Computed values

Within DFT-r2SCAN, tetragonal NiPd4Pt3 intermetallic in I4/mmm is found to have an average Bader volume of Ni of 10.7 Å3, an average Bader volume of Pd of 14.2 Å3 and an average Bader volume of Pt of 16.5 Å3.